First-principles data

Q: What does G0W0@r²SCAN give for monoclinic LiO$_2$Sb [P2$_1$/c, monoclinic] (gap: G0W0)?
A: The calculated lowest direct QP bandgap (G0W0, before subtracting the exciton binding energy) is 5.25 eV.